First-principles data

The As–P complex ($\mathrm{As_{N}}$–$\mathrm{P_{N}}$) in gallium mononitride (charge +1, spin 1/2, about C1 symmetry, nucleus: Ga with 3 N at 1.92 to 1.93 Å and 1 P at 2.28 Å, 5.04 Å from the atom with the most spin) was studied in r2SCAN on HSE06 geometries (remark: the isotropic part lacks core polarization; in a test radical the isotropic part was over 25% off the all-electron value), where its ⁶⁹Ga isotropic hyperfine coupling equals 76.6 MHz and its Ga-69 dipolar hyperfine constant A$_{dip}$ (A∥ = A$_{iso}$ + 2A_dip) equals 21.4 MHz.
Within HSE06, the Hf–Li complex ($\mathrm{Hf_{Ga}}$–$\mathrm{Li_{Ga}}$) in β-gallium sesquioxide (charge +1, spin 1, on the Ga site with 4 O at a mean 1.84 Å and the Ga site with 6 O at a mean 2.00 Å, about C1 symmetry, nucleus: Ga with 6 O at 1.93 to 2.06 Å, 2.01 Å from the atom with the most spin) (remark: the isotropic part lacks core polarization) is found to have a ⁶⁹Ga isotropic hyperfine coupling of -33.2 MHz and a Ga-69 dipolar hyperfine constant A$_{dip}$ (A∥ = A$_{iso}$ + 2A_dip) of -0.45 MHz.